Calculations on hexagonal intermetallic YCd2 [P6/mmm] (+4.5% (11-20) biaxial strain, out-of-plane dimension fixed) with DFT (PBE) yield a density of states within about 0.2 eV of the Fermi level of 0.800 states/eV per atom, a mean Fermi velocity of 4.965 10⁵ m/s, an energy relative to the unstrained cell of 34.93 meV/atom and a mean in-plane stress, positive in tension of 4.722 GPa. Calculations on tetragonal Ti3C2F [P-4m2] (+1.12% [100]/[001] shear strain) with DFT (PBEsol) yield a density of states within about 0.2 eV of the Fermi level of 0.886 states/eV per atom, an energy relative to the unstrained cell of 0.298 meV/atom and a shear stress of 0.740 GPa. With DFT (PBE), we obtain for trigonal tantalum molybdenum nitride (TaMoN2) [P-3m1] a density of states within about 0.2 eV of the Fermi level of 0.406 states/eV per atom and a mean Fermi velocity of 6.070 10⁵ m/s. With DFT (PBEsol), we obtain for MnFePdNi [P3m1] a density of states within about 0.2 eV of the Fermi level of 1.284 states/eV per atom, a mean Fermi velocity of 2.679 10⁵ m/s, a Drude plasma energy (mean over directions) of 5.344 eV, a Drude plasma energy (in the basal plane) of 5.984 eV, a Drude plasma energy (along c) of 3.753 eV and a resistivity times mean free path, ρλ (mean over directions) of 5.951 10⁻¹⁶ Ω m². Calculations on monoclinic CSi7 [Pm] with r2SCAN meta-GGA yield a density of states within about 0.2 eV of the Fermi level of 0.053 states/eV per atom, a shear modulus (Hill average) of 76.70 GPa, a Young's modulus (Hill average) of 186.2 GPa, a Poisson's ratio (Hill average) of 0.214, a Vickers hardness (empirical estimate) of 11.58 GPa and a longitudinal speed of sound in a polycrystal of 9.183 km/s. With PW91, we obtain for hexagonal vanadium molybdenum nitride (VMoN2) [P-6m2] a density of states within about 0.2 eV of the Fermi level of 0.479 states/eV per atom and a mean Fermi velocity of 4.198 10⁵ m/s. With DFT (PBE), we obtain for TaC [P-6m2] (on the lattice of TaN) a density of states within about 0.2 eV of the Fermi level of 0.752 states/eV per atom and a mean Fermi velocity of 4.016 10⁵ m/s. Calculations on hexagonal Pd6InBBi [P-6] (lattice parameters set to Pd6AlBBi values) with LAK yield a density of states within about 0.2 eV of the Fermi level of 0.295 states/eV per atom. With DFT (PBE), we obtain for tetragonal intermetallic RuNiAl2 [P4/mmm] (under uniaxial strain of +1.6% in the [001] direction, other dimensions fixed) a density of states within about 0.2 eV of the Fermi level of 0.363 states/eV per atom, a mean Fermi velocity of 5.186 10⁵ m/s, an energy relative to the unstrained cell of 3.022 meV/atom and a uniaxial stress, positive in tension of 4.728 GPa. Calculations on trigonal niobium molybdenum nitride (NbMoN2) [P-3m1] (external pressure of 10 GPa) with WC yield a density of states within about 0.2 eV of the Fermi level of 0.378 states/eV per atom and a mean Fermi velocity of 6.303 10⁵ m/s. Calculations on trigonal Mn2PCl [P3m1] ((11-20)-layered antiferromagnetic order) with PW91 yield a density of states within about 0.2 eV of the Fermi level of 0.727 states/eV per atom and a largest spin moment on one atom of 3.472 μB. With LAK, we obtain for cubic PbCaFeTaO6 [F-43m] (external pressure of 6 GPa) a density of states within about 0.2 eV of the Fermi level of 0.560 states/eV per atom, a spin polarisation near the Fermi level of -39.13 % and a largest spin moment on one atom of 2.138 μB. Calculations on rhombohedral tantalum vanadium boride (TaVB2) [R-3m] (lattice parameters set to TaVC2 values) with DFT (PBE) yield a density of states within about 0.2 eV of the Fermi level of 0.229 states/eV per atom and a mean Fermi velocity of 4.950 10⁵ m/s. Calculations on orthorhombic osmium ruthenium boride (OsRuB4) [Pmm2] ((001)-plane biaxial strain: +1%) with DFT (PBEsol) yield a density of states within about 0.2 eV of the Fermi level of 0.215 states/eV per atom, an energy relative to the unstrained cell of 3.670 meV/atom and a mean in-plane stress, positive in tension of 6.473 GPa. Calculations on trigonal hafnium molybdenum chloride (HfMoCl6) [P312] (external pressure of 3 GPa) with PBE+D3(BJ) yield a density of states within about 0.2 eV of the Fermi level of 0.419 states/eV per atom, a spin polarisation near the Fermi level of -100 % and a largest spin moment on one atom of 1.602 μB. With DFT (PBEsol), we obtain for NiCu5 [C2/m] a density of states within about 0.2 eV of the Fermi level of 0.415 states/eV per atom. Calculations on monoclinic manganese cobalt boride (MnCoB8) [P2/m] ((001)-plane biaxial strain: -1.5%) with DFT (PBE) yield a density of states within about 0.2 eV of the Fermi level of 0.359 states/eV per atom, a spin polarisation near the Fermi level of -6.89 %, a largest spin moment on one atom of 0.614 μB, an energy relative to the unstrained cell of 4.963 meV/atom and a mean in-plane stress, positive in tension of -7.156 GPa. Calculations on 3R-NbS2 [R3m] with DFT-LDA yield a density of states within about 0.2 eV of the Fermi level of 0.839 states/eV per atom and a mean Fermi velocity of 2.635 10⁵ m/s. With PW91, we obtain for LaSrBi [Imm2] a density of states within about 0.2 eV of the Fermi level of 1.130 states/eV per atom. With r2SCAN meta-GGA, we obtain for trigonal In2NP [P-3m1] a density of states within about 0.2 eV of the Fermi level of 0.343 states/eV per atom and a mean Fermi velocity of 7.397 10⁵ m/s. Calculations on Sr3Zr3Co2Ni2 [Cm] (-0.5% biaxial strain in the (100) plane) with DFT (PBEsol) yield a density of states within about 0.2 eV of the Fermi level of 0.986 states/eV per atom, an energy relative to the unstrained cell of 0.396 meV/atom and a mean in-plane stress, positive in tension of -0.412 GPa. With optB88-vdW, we obtain for monoclinic intermetallic W7Re [C2/m] a density of states within about 0.2 eV of the Fermi level of 0.616 states/eV per atom. With r2SCAN meta-GGA, we obtain for trigonal Sn2GeSi5 [P3m1] a density of states within about 0.2 eV of the Fermi level of 0.179 states/eV per atom. Calculations on tetragonal titanium chromium carbide (TiCrC2) [P4/mmm] with WC (remark: doubtful) yield a density of states within about 0.2 eV of the Fermi level of 0.635 states/eV per atom and a mean Fermi velocity of 3.581 10⁵ m/s. Calculations on a 2D form of NbWS2Se2 (isotropic in-plane strain of +0.75%) with r²SCAN+SOC yield a density of states within about 0.2 eV of the Fermi level of 0.479 states/eV per atom. With DFT (PBEsol), we obtain for BaPd2P2 [P4/mmm] (on the lattice of BaPd2As2) a density of states within about 0.2 eV of the Fermi level of 0.278 states/eV per atom. Calculations on trigonal tantalum tungsten molybdenum nitride (TaW2MoN4) [P-3m1] (-2.4% (0001) biaxial strain, out-of-plane dimension fixed) with r2SCAN meta-GGA yield a density of states within about 0.2 eV of the Fermi level of 0.385 states/eV per atom and a mean in-plane stress, positive in tension of -23.32 GPa. With PW91, we obtain for tetragonal intermetallic RuIr [P4/mmm] ((001)-plane biaxial strain: +0.75%) a density of states within about 0.2 eV of the Fermi level of 0.971 states/eV per atom, a mean Fermi velocity of 6.604 10⁵ m/s, an energy relative to the unstrained cell of 2.760 meV/atom and a mean in-plane stress, positive in tension of 4.342 GPa. Calculations on rhombohedral intermetallic PtCu5 [R-3m] with rev-vdW-DF2 yield a density of states within about 0.2 eV of the Fermi level of 0.428 states/eV per atom. With DFT (PBE), we obtain for Hf2W2C3 [R-3m] (+0.5% uniaxial strain along [0001]) a density of states within about 0.2 eV of the Fermi level of 0.483 states/eV per atom, an energy relative to the unstrained cell of 0.307 meV/atom and a uniaxial stress, positive in tension of 1.520 GPa. With WC, we obtain for TiTaMoSi6 [P2] a density of states within about 0.2 eV of the Fermi level of 0.335 states/eV per atom. With DFT (PBEsol), we obtain for orthorhombic intermetallic Cu2MnSn [Cmcm] a density of states within about 0.2 eV of the Fermi level of 0.497 states/eV per atom, a spin polarisation near the Fermi level of -20.63 % and a largest spin moment on one atom of 3.124 μB. When Cu2MnSn (Heusler, Fm-3m) is measured, the ordered moment is 4.1 μB (for Mn).